DFT results

crystal, space group, functional, computed band gap [eV]
HfFePt2 intermetallic, "I4/mmm, no. 139", r2SCAN, 0.0